DFT results

When the 119Sn nuclear gamma resonance (NGR) spectrum of intermetallic NbNiSn in P63/mmc, no. 194 is calculated with r2SCAN, the isomer shift (IS) at the Sn site relative to CaSnO3 or SnO2 is 1.45 mm/s, the tin quadrupole splitting Δ is -1.09 mm/s, the principal EFG component V_zz at the Sn site is 13.1 ×10²¹ V/m² and the quadrupole asymmetry parameter for tin is 0.00.
When the 119Sn nuclear gamma resonance (NGR) spectrum of intermetallic Ti6GaSn2 in P-62m, no. 189 is calculated with r2SCAN, the isomer shift (IS) at the Sn site relative to CaSnO3 or SnO2 is 1.73 mm/s, the tin quadrupole splitting Δ is -1.13 mm/s, the principal EFG component V_zz at the Sn site is 13.6 ×10²¹ V/m² and the quadrupole asymmetry parameter for tin is 0.03.